Relaxed structures from a DFT study of these cases:
- the reaction Cu* + N2H4(g) → Cu(N2H4)* at a top Cu atom (originally bonded to 3 Cl) on CuCl(110)
- the reaction Cu(N2H4)* + Cl* → Cu vacancy + CuCl(N2H4)(g) at a top Cu atom (originally bonded to 3 Cl) on CuCl(110)
- the reaction Cu* + Cl* → Cu vacancy + CuCl(g) at a top Cu atom (originally bonded to 3 Cl) on CuCl(110)
- the reaction Cu* + Cl* + N2H4(g) → Cu vacancy + CuCl(N2H4)(g) at a top Cu atom (originally bonded to 3 Cl) on CuCl(110)
- the etch reaction CuCl(s) + N2H4(g) → CuCl(N2H4)(g) of bulk CuCl (F-43m)
- a top Cu atom (originally bonded to 3 Cl) carrying 1 N2H4 on CuCl(110)

They can include metastable forms and reference structures, such as a clean host or a free molecule. Learned potentials proposed many of the starting structures, and made any amorphous part.

A slab (40 Cl, 40 Cu, 4 H and 2 N atoms), relaxed in r2SCAN+rVV10 with the first 32 atoms held:
86
Lattice="13.0353 0 0 -4.3451 12.2898 0 0 0 27.5" pbc="T T F"
Cl 12.092 0.632 6
Cl 7.573 3.756 6.148
Cl -0.889 9.803 6.06
Cl 0.627 3.82 6.333
Cl 3.107 6.953 6.313
Cl 5.099 0.715 6.448
Cl 9.608 7.147 6.45
Cl 5.309 10.296 6.463
Cu 8.016 5.711 7.099
Cu 1.366 5.764 7.077
Cu 10.294 0.225 7.222
Cu 11.758 2.483 7.181
Cu 5.871 2.699 7.224
Cu 3.611 8.974 7.188
Cu -2.691 9.455 7.328
Cu -1.094 11.67 7.266
Cu 2.145 3.43 7.918
Cu 6.045 8.844 7.964
Cu 6.531 0.424 8.143
Cu -1.965 7.074 8.071
Cl 1.945 0.923 8.221
Cl 4.275 4.064 8.2
Cu 4.342 6.754 8.201
Cu 12.612 0.35 8.257
Cu 8.169 3.28 8.26
Cl 10.572 4.003 8.264
Cu -0.366 9.421 8.283
Cl 8.449 10.142 8.255
Cl 1.986 10.181 8.281
Cl 8.697 0.835 8.622
Cl 6.624 6.789 8.587
Cl 0.17 7.002 8.607
Cu 11.777 2.799 9.728
Cu 5.557 2.876 9.71
Cu 3.294 8.998 9.707
Cu -1.207 12.168 9.84
Cu -3.179 9.36 9.852
Cl 0.946 3.765 10.007
Cl 5.414 9.932 10.122
Cl 5.349 0.666 10.235
Cl 9.88 6.982 10.193
Cl 3.258 6.825 10.301
Cl 11.836 0.64 10.372
Cl 7.598 3.811 10.38
Cl -1.025 9.949 10.408
Cu 1.099 5.95 10.709
Cu 5.257 12.12 10.748
Cu 7.877 6.08 10.785
Cl 4.245 3.727 11.659
Cl 2.205 0.839 11.897
Cl 11.064 3.892 11.939
Cl 2.313 9.961 11.933
Cl 8.641 10 11.935
Cu 1.834 3.458 12.06
Cl 6.348 7.042 12.196
Cu 6.291 9.523 12.172
Cl 8.394 0.843 12.338
Cu 10.537 6.276 12.283
Cl -0.112 7.044 12.293
Cu 0.133 0.307 12.426
Cu 8.916 4.032 12.428
Cu 1.74 12.175 12.403
Cu 4.048 5.792 12.505
Cu 0.209 9.731 12.59
Cu 1.581 5.791 13.209
Cu 9.678 8.559 13.226
Cu -0.527 2.653 13.265
Cu 8.191 6.343 13.303
Cu 3.982 9.38 13.281
Cu 5.387 11.639 13.267
Cu -0.645 12 13.361
Cu 4.997 3.699 13.738
Cl 11.685 0.696 14.01
Cl 7.4 4.165 14.016
Cl -1.449 10.022 14.013
Cl 5.23 1.137 14.074
Cl 3.239 7.168 14.053
Cl 1.197 3.77 14.198
Cl 5.818 9.797 14.443
Cl 10.033 6.814 14.503
N 4.446 4.12 15.573
H 3.486 3.821 15.736
H 4.423 5.124 15.737
H 5.232 2.549 16.498
H 6.189 3.831 16.479
N 5.23 3.551 16.679

A slab (40 Cl, 40 Cu, 4 H and 2 N atoms), relaxed in r2SCAN+rVV10 with the first 32 atoms held:
86
Lattice="13.0353 0 0 -4.3451 12.2898 0 0 0 27.5" pbc="T T F"
Cl 12.092 0.632 6
Cl 7.573 3.756 6.148
Cl -0.889 9.803 6.06
Cl 0.627 3.82 6.333
Cl 3.107 6.953 6.313
Cl 5.099 0.715 6.448
Cl 9.608 7.147 6.45
Cl 5.309 10.296 6.463
Cu 8.016 5.711 7.099
Cu 1.366 5.764 7.077
Cu 10.294 0.225 7.222
Cu 11.758 2.483 7.181
Cu 5.871 2.699 7.224
Cu 3.611 8.974 7.188
Cu -2.691 9.455 7.328
Cu -1.094 11.67 7.266
Cu 2.145 3.43 7.918
Cu 6.045 8.844 7.964
Cu 6.531 0.424 8.143
Cu -1.965 7.074 8.071
Cl 1.945 0.923 8.221
Cl 4.275 4.064 8.2
Cu 4.342 6.754 8.201
Cu 12.612 0.35 8.257
Cu 8.169 3.28 8.26
Cl 10.572 4.003 8.264
Cu -0.366 9.421 8.283
Cl 8.449 10.142 8.255
Cl 1.986 10.181 8.281
Cl 8.697 0.835 8.622
Cl 6.624 6.789 8.587
Cl 0.17 7.002 8.607
Cu 11.776 2.797 9.728
Cu 5.557 2.882 9.712
Cu 3.289 8.993 9.706
Cu -1.212 12.17 9.845
Cu -3.182 9.356 9.853
Cl 0.946 3.765 10.007
Cl 5.412 9.928 10.122
Cl 5.346 0.67 10.23
Cl 9.88 6.981 10.193
Cl 3.262 6.821 10.303
Cl 11.839 0.639 10.372
Cl 7.599 3.808 10.38
Cl -1.027 9.951 10.406
Cu 1.101 5.955 10.699
Cu 5.262 12.115 10.746
Cu 7.883 6.074 10.793
Cl 4.253 3.722 11.684
Cl 2.206 0.841 11.901
Cl 11.065 3.891 11.936
Cl 2.308 9.957 11.935
Cl 8.641 10 11.936
Cu 1.853 3.473 12.054
Cl 6.348 7.04 12.197
Cu 6.291 9.523 12.172
Cl 8.402 0.843 12.335
Cu 10.529 6.276 12.285
Cl -0.115 7.049 12.285
Cu 0.136 0.302 12.426
Cu 8.922 4.023 12.438
Cu 1.75 12.179 12.38
Cu 4.08 5.788 12.518
Cu 0.201 9.708 12.583
Cu 1.591 5.807 13.191
Cu 9.669 8.558 13.23
Cu -0.53 2.651 13.263
Cu 8.186 6.329 13.313
Cu 3.983 9.398 13.279
Cu 5.396 11.642 13.268
Cu -0.631 11.993 13.35
Cu 5 3.662 13.78
Cl 11.691 0.693 14.014
Cl 7.402 4.16 14.017
Cl -1.448 10.026 14.014
Cl 5.243 1.137 14.058
Cl 3.243 7.167 14.05
Cl 1.189 3.787 14.185
Cl 5.819 9.794 14.443
Cl 10.032 6.817 14.506
N 4.433 4.175 15.594
H 3.746 4.925 15.557
H 2.977 2.906 16.052
H 5.212 4.577 16.11
H 4.444 2.337 16.354
N 3.86 3.16 16.49

A slab (40 Cl, 40 Cu, 4 H and 2 N atoms), relaxed in r2SCAN+rVV10 with the first 32 atoms held:
86
Lattice="13.0353 0 0 -4.3451 12.2898 0 0 0 27.5" pbc="T T F"
Cl 12.092 0.632 6
Cl 7.573 3.756 6.148
Cl -0.889 9.803 6.06
Cl 0.627 3.82 6.333
Cl 3.107 6.953 6.313
Cl 5.099 0.715 6.448
Cl 9.608 7.147 6.45
Cl 5.309 10.296 6.463
Cu 8.016 5.711 7.099
Cu 1.366 5.764 7.077
Cu 10.294 0.225 7.222
Cu 11.758 2.483 7.181
Cu 5.871 2.699 7.224
Cu 3.611 8.974 7.188
Cu -2.691 9.455 7.328
Cu -1.094 11.67 7.266
Cu 2.145 3.43 7.918
Cu 6.045 8.844 7.964
Cu 6.531 0.424 8.143
Cu -1.965 7.074 8.071
Cl 1.945 0.923 8.221
Cl 4.275 4.064 8.2
Cu 4.342 6.754 8.201
Cu 12.612 0.35 8.257
Cu 8.169 3.28 8.26
Cl 10.572 4.003 8.264
Cu -0.366 9.421 8.283
Cl 8.449 10.142 8.255
Cl 1.986 10.181 8.281
Cl 8.697 0.835 8.622
Cl 6.624 6.789 8.587
Cl 0.17 7.002 8.607
Cu 11.788 2.785 9.707
Cu 5.581 2.946 9.708
Cu 3.221 9.124 9.85
Cu -3.208 9.295 9.858
Cu -1.267 12.147 9.851
Cl 0.967 3.737 10.027
Cl 5.426 9.896 10.137
Cl 5.339 0.707 10.215
Cl 3.236 6.864 10.249
Cl 9.859 6.963 10.21
Cl 11.881 0.638 10.381
Cl 7.626 3.802 10.378
Cl -1.041 9.948 10.406
Cu 1.127 5.94 10.682
Cu 5.305 12.078 10.705
Cu 7.86 6.075 10.806
Cl 4.426 3.714 11.817
Cl 2.224 0.799 11.942
Cl 11.035 3.756 11.931
Cl 8.625 9.994 11.91
Cu 2.143 3.74 11.983
Cl 2.186 9.966 11.951
Cl 6.303 6.971 12.198
Cu 6.268 9.439 12.208
Cu 6.127 0.536 12.3
Cl 8.514 0.934 12.278
Cu 3.985 5.887 12.301
Cu 10.307 5.928 12.277
Cl -0.204 6.929 12.261
Cu 0.15 0.097 12.426
Cu 8.907 3.655 12.539
Cu 0.029 9.222 12.463
Cu 1.581 5.881 13.221
Cu 3.878 9.435 13.231
Cu 5.381 11.607 13.229
Cu 3.846 0.139 13.306
Cu -0.608 2.472 13.314
Cu -2.844 9.174 13.293
Cu 7.994 5.883 13.373
Cu 4.992 2.432 13.646
Cl 11.704 0.532 14.045
Cl 1.085 3.754 14.002
Cl 7.316 3.845 14.055
Cl 3.265 7.094 14.056
Cl 9.72 7.115 14.12
Cl -1.102 10.259 14.107
Cl 5.695 9.742 14.429
Cl 5.723 0.435 14.507
H 4.261 4.486 15.055
N 4.237 3.481 15.229
H 3.251 3.297 15.405
H 5.87 3.58 16.354
N 4.906 3.299 16.526
H 4.968 2.289 16.639

A slab (40 Cl, 40 Cu, 4 H and 2 N atoms), relaxed in r2SCAN+rVV10 with the first 32 atoms held:
86
Lattice="13.0353 0 0 -4.3451 12.2898 0 0 0 27.5" pbc="T T F"
Cl 12.092 0.632 6
Cl 7.573 3.756 6.148
Cl -0.889 9.803 6.06
Cl 0.627 3.82 6.333
Cl 3.107 6.953 6.313
Cl 5.099 0.715 6.448
Cl 9.608 7.147 6.45
Cl 5.309 10.296 6.463
Cu 8.016 5.711 7.099
Cu 1.366 5.764 7.077
Cu 10.294 0.225 7.222
Cu 11.758 2.483 7.181
Cu 5.871 2.699 7.224
Cu 3.611 8.974 7.188
Cu -2.691 9.455 7.328
Cu -1.094 11.67 7.266
Cu 2.145 3.43 7.918
Cu 6.045 8.844 7.964
Cu 6.531 0.424 8.143
Cu -1.965 7.074 8.071
Cl 1.945 0.923 8.221
Cl 4.275 4.064 8.2
Cu 4.342 6.754 8.201
Cu 12.612 0.35 8.257
Cu 8.169 3.28 8.26
Cl 10.572 4.003 8.264
Cu -0.366 9.421 8.283
Cl 8.449 10.142 8.255
Cl 1.986 10.181 8.281
Cl 8.697 0.835 8.622
Cl 6.624 6.789 8.587
Cl 0.17 7.002 8.607
Cu 11.814 2.786 9.712
Cu 5.584 2.943 9.698
Cu 3.197 8.954 9.747
Cu -1.264 12.079 9.793
Cu -3.218 9.316 9.861
Cl 0.986 3.731 10.056
Cl 5.406 9.887 10.136
Cl 9.818 6.955 10.16
Cl 5.316 0.72 10.254
Cl 3.331 6.793 10.316
Cl 11.864 0.616 10.386
Cl 7.603 3.852 10.373
Cl -1.057 9.911 10.401
Cu 1.216 5.988 10.635
Cu 5.211 12.044 10.742
Cu 7.822 6.14 10.897
Cl 4.378 3.761 11.738
Cl 11.006 3.861 11.823
Cl 2.206 9.926 11.861
Cl 2.232 0.56 12
Cl 8.601 9.916 11.974
Cu 2.126 3.914 12.067
Cl -0.216 7 12.138
Cu 10.43 6.216 12.247
Cu 6.205 9.459 12.217
Cl 8.437 0.941 12.275
Cu 0.036 0.104 12.396
Cu 5.947 0.436 12.363
Cu 8.866 3.938 12.415
Cl 6.333 6.991 12.364
Cu 0.154 9.398 12.561
Cu 3.692 1.933 13.057
Cu -0.844 2.529 13.239
Cu 1.49 6.028 13.247
Cu 3.85 9.456 13.232
Cu 5.297 11.643 13.249
Cu 9.667 8.474 13.252
Cu 3.921 5.335 13.372
Cu 8.174 6.256 13.417
Cu -0.469 11.783 13.412
Cl 0.855 3.866 13.953
Cl 11.68 0.575 14.073
Cl -1.431 9.836 14.055
Cl 7.686 4.078 14.244
Cl 3.119 7.254 14.152
Cl 5.727 0.124 14.518
Cl 10.109 6.716 14.498
Cl 5.655 9.803 14.454
H 5.523 3.814 14.614
N 3.83 2.765 14.881
N 4.554 4.024 14.879
H 2.878 2.972 15.177
H 4.255 2.11 15.537
H 4.583 4.405 15.823

A molecule (1 Cl, 1 Cu, 4 H and 2 N atoms), relaxed in r2SCAN+rVV10:
8
pbc="F F F"
Cu -0.241 1.026 1.069
Cl -0.17 2.831 2.019
N -0.269 -0.615 0.142
N 0.414 -0.676 -1.17
H -1.215 -0.939 -0.046
H 0.146 -1.371 0.681
H -0.016 0.069 -1.713
H 1.351 -0.325 -0.983
